Simulation summary

| compound | space group | theory | remark | result |
|---|---|---|---|---|
| Rb2SeCl6 | Fm-3m | HSE06 | - | elastic constant C44 7.40 GPa; Poisson's ratio (Voigt–Reuss–Hill average) 0.267; polycrystalline longitudinal elastic wave velocity v_l 2.643 km s⁻¹; isotropic aggregate V_S 1.490 km s⁻¹; Debye temperature (elastic) 159.7 K |
| Au8Ge | I4/mmm | PET-MAD-S 1.6 (machine-learned potential) | - | elastic constant C44 13.62 GPa; Poisson's ratio (Voigt–Reuss–Hill average) 0.444 |
| LiTiIrSn | F-43m | PBEsol | - | elastic constant C44 101.6 GPa; Poisson's ratio (Voigt–Reuss–Hill average) 0.298; polycrystalline longitudinal elastic wave velocity v_l 5.060 km s⁻¹; isotropic aggregate V_S 2.713 km s⁻¹; Debye temperature (elastic) 364.4 K |
| Co3CuO | Pm-3m | r2SCAN | - | elastic constant C44 62.83 GPa; largest local spin magnetic moment μ_spin 1.480 μ_B; Poisson's ratio (Voigt–Reuss–Hill average) 0.305; polycrystalline longitudinal elastic wave velocity v_l 5.963 km s⁻¹; isotropic aggregate V_S 3.158 km s⁻¹; Debye temperature (elastic) 479.5 K |
| LiHfRhGe | F-43m | r2SCAN | - | elastic constant C44 103.7 GPa; Poisson's ratio (Voigt–Reuss–Hill average) 0.301; polycrystalline longitudinal elastic wave velocity v_l 4.946 km s⁻¹; isotropic aggregate V_S 2.636 km s⁻¹; Debye temperature (elastic) 356.3 K |
| Sr2PdGa3 | P-6m2 | PET-MAD-S 1.6 (machine-learned potential) | - | elastic constant C44 25.80 GPa; Poisson's ratio (Voigt–Reuss–Hill average) 0.265; polycrystalline longitudinal elastic wave velocity v_l 4.091 km s⁻¹; isotropic aggregate V_S 2.313 km s⁻¹; Debye temperature (elastic) 261.6 K |
| LuYIn6 | P4/mmm | PET-OMAD-S (machine-learned potential) | - | elastic constant C44 29.39 GPa; Poisson's ratio (Voigt–Reuss–Hill average) 0.320; polycrystalline longitudinal elastic wave velocity v_l 3.355 km s⁻¹; isotropic aggregate V_S 1.726 km s⁻¹; Debye temperature (elastic) 200.9 K |
| AgInGa5 | P4/mmm | PET-OMat-S (machine-learned potential) | doubtful: it relaxed to a cell whose proportions differ from the given one's by over 8% | elastic constant C44 3.52 GPa; Poisson's ratio (Voigt–Reuss–Hill average) 0.439; polycrystalline longitudinal elastic wave velocity v_l 2.697 km s⁻¹; isotropic aggregate V_S 0.890 km s⁻¹; Debye temperature (elastic) 109.2 K |